DFT results

Cr2TiNbO8 in Imm2
functional: PBE+U
mean atomic volume: 10.7 Å3/atom